| Formula | System | Functional | Remark | Segregation energy from its most stable form, off the lattice sites beside an empty Co site, in bulk CoSi2 (negative if bound) (most stable site) [eV] |
|---|---|---|---|---|
| CoSi2(111) (Si-terminated)/β-Si3N4(0001) CSL interface with Ta in place of Co | area per solute 0.49 nm², supercell with 4:1 surface cells, rotation angle 0°, in-plane strains in Si3N4 of -1.2% and -1.2% | RPBE | not checked against measurements; an idealized interface, with no sites tried inside the Si3N4; depends on the coverage, as the cell is narrow | -0.96 |